{"formula": "stack of MoS2, WS2 and WS2 (bottom to top) in AbA BcB AbA stacking", "case": "stacking written from the bottom layer up, anion sites capitalized, lattice mismatch fully accommodated by strain", "xc": "HSE06 on r2SCAN+rVV10 geometries", "remark": "not checked against measurements", "wavefunction weight on layer 2 from the bottom at the conduction band edge Ec [%]": 0.00, "wavefunction weight on layer 3 from the bottom at the conduction band edge Ec [%]": 0.00}